At the DFT (r2SCAN) level, the (001) surface of Ba4LaO4 (I4/m) shows a surface energy of 0.3 J/m^2.
According to r2SCANh, CaTi2O5 (Pmmn) has a calculated E_gap of 4.5 eV.
According to DFT (r2SCAN), Pd19Pt2Au6O30 (No. 65) has a magnetization M of 0.0 μB per atom.
According to r2SCAN+rVV10, BeB10C4 (C2) has a shear modulus of 215 GPa and a modulus of elasticity of 492 GPa.
At the r2SCAN, from the optical spectrum level, Al28Si6P21 (No. 115) (wavelength: 555, thickness: 200) shows a free-carrier plasma energy of 2.30 eV.
At the r2SCAN+rVV10 level, the (11-23) surface of Cs8Ga27Sb19 (R3) (remark: may be polar) shows a surface energy of 0.7 J/m^2.
At the r2SCAN+rVV10 level, the (11-1) surface of Ga3AsS3 (Cm) shows a surface energy of 0.6 J/m^2.
At the DFT (PBEsol) level, Ni8Pt (No. 71) shows a phonon-limited electrical resistivity at 300 K in the lowest-resistivity direction of 2.73 uOhm cm, a mean spin polarization of the phonon-limited electrical conductivity of 75 %, a magnitude of the average transport spin polarization (electron–phonon scattering only) of 75 % and a phonon-limited current spin polarization P, maximized over direction of 77 %.
At the r2SCAN+rVV10 level, a (0001)-oriented LaNb3S6 surface (No. 182) shows an ionization potential of 1.9 eV.
According to DFT (r2SCAN), SrMn2GaAs3 (No. 160) has a calculated density of 4.96 g/cm^3, a signed distance to the hull of all other phases (positive above) of 133 meV per atom, a cohesive energy of 3.47 eV/atom and a N(EF) of 0.08 per eV per atom.
According to r2SCAN+U, MnCrVO6 (No. 4) has a bulk modulus B0 of 190 GPa.
At the DFT (r2SCAN) level, Na4Ca2O (No. 164) shows a volume of 30 Å³/atom.
According to DD-r2SCANH, LiMgAlF6 (No. 102) has a lowest direct band-to-band transition energy minus band gap in DD-r2SCANH of 0.00 eV.
According to hybrid DFT (HSE06), TaIrGe (No. 216) has a calculated smallest direct gap of 2.47 eV, a calculated density of 13.92 g/cm^3 and a signed distance to the hull of all other phases (positive above) of -179 meV per atom.
At the a photodiode's simulation (drift-diffusion, with HSE06's gap and carriers and r2SCAN's spectrum) level, CsZnInAs2 (No. 119) shows a photodiode 3 dB bandwidth of 5.79 GHz, a bandwidth-efficiency product of 0.82 GHz, a saturation current density J_sat of 2604.9 A/cm² and a QE at 940 nm of 14 %.
According to hybrid DFT (HSE06), Au2SbAsTe2 (No. 4) has a calculated E_gap of 0.8 eV.
At the HSEsol level, CsCuZnTiSe4 (Ama2) shows a magnetization M of 0.0 μB per atom.
According to hybrid DFT (HSE06), LiScWMo2O8 (Cmc21) has a volume of 11 Å³/atom.
At the r2SCAN+rVV10 level, a (100)-oriented rock-salt cadmium(II) telluride surface shows a workfunction of 5.0 eV. Experiment gives CdTe (F-43m) a work function of 5.5 eV (approximate, p-type).
According to perturbation theory (r2SCAN), K2TlGaSn4 (No. 9) (temperature: 600, bands: hse06, carriers: holes, doping: 19) has a high-frequency dielectric constant ε∞ used in the AMSET calculation of 26.7.
At the DFT (r2SCAN) level, LiAl3GeSb2 (Imm2) (temperature: 300, carriers: holes, doping: 19) shows a p-type power factor anisotropy at 300 K (AMSET, best-axis peak over worst-axis value at the same doping) of 1.3, a maximum p-type thermoelectric figure of merit at 300 K (assumed κL) of 0.37, a valence-band deformation potential of 3.1 eV, a high-frequency dielectric constant ε∞ used in the AMSET calculation of 11.6 and an ε_static as supplied to AMSET of 13.7.
According to hybrid DFT (HSE06), rhombohedral germanium(II) telluride has a calculated E_gap of 0.8 eV. Measurements on it find an optical gap of 0.5 eV.
According to r2SCAN+rVV10, Rb3Cu5Se5 (Imm2) has a photon-energy span of the optically clear window above the lowest-lying plasmon mode of 0.24 eV, a width of the photon-energy range with indefinite permittivity of 0.39 eV, a C* (CIE L*C*h) of 3, a CIE L* of 45, an a* (redness/greenness) of 3 and a b* of -2.
According to r2SCAN+rVV10, Ba7(O2)8 (No. 139) has a shear modulus of 27 GPa and a modulus of elasticity of 72 GPa.